crystal; case; method; shortest Mg-Mg distance within the cluster [Å]; shortest distance to a surface O atom [Å]; net Bader charge on the cluster [e]; net Hirshfeld spin moment on the cluster [μB]; adhesion energy against the free cluster frozen in this shape (positive if bound) [eV]
a 2-atom Mg cluster on hydroxylated α-Al2O3(0001), with 15.3 bridging OH per nm²; lowest heaped or upright form; r2SCAN+rVV10; 3.32; 2.17; 0.38; 0.0; 0.87